First-principles data

Formula; Symmetry; System; Theory; Remark; Highest optical phonon frequency at Γ [cm⁻¹]
TiSiO4; Pmmm, No. 47; -; GGA-PBEsol; without LO-TO splitting; 895
Sc2YAlN4; P4mm; -; GGA-PBEsol; without LO-TO splitting; 744
Sr3Ga3Ge2TaO14; P321; -; GGA-PBEsol; without LO-TO splitting; 800
RbZnP; P-6m2; -; PET-MAD-S 1.6 (machine-learned potential); without LO-TO splitting; 313
RbHSe; P21/m; -; PET-MAD-S 1.6 (machine-learned potential); without LO-TO splitting; 2377
B4AlP3As2; Imm2, No. 44; -; PET-OMAD-S (machine-learned potential); without LO-TO splitting; 744
TaRuCo2; P4/mmm, No. 123; under uniaxial strain of +1.2% in the [100] direction; PET-OMAD-S (machine-learned potential); without LO-TO splitting; 247
IrSb; F-43m, No. 216; -; GGA-PBEsol; without LO-TO splitting; 220
PuRh3; Pm-3m; +2.4% biaxial strain in the (111) plane; PET-OMat-S (machine-learned potential); without LO-TO splitting; 165
Pb2Cd2BeSe5; Cm, No. 8; -; MACE-MPA-0 (machine-learned potential); without LO-TO splitting; 453
half-Heusler TiNiGe; F-43m; -; HSEsol; without LO-TO splitting; 299
Mn6Al2BC; R-3m, No. 166; -; PET-OMat-S (machine-learned potential); without LO-TO splitting; 765
V3Pt4; I4/mmm, No. 139; -; PET-OMAD-S (machine-learned potential); without LO-TO splitting; 289
NpP; Pm-3m, No. 221; -; PET-OMat-S (machine-learned potential); without LO-TO splitting; 183
PbLaN; P4/nmm, No. 129; -; SevenNet-0 (machine-learned potential); without LO-TO splitting; 454
C24H22N2O4; P-1; at 1.5 GPa; PET-OMat-S+D3(BJ) (machine-learned potential); without LO-TO splitting; 3210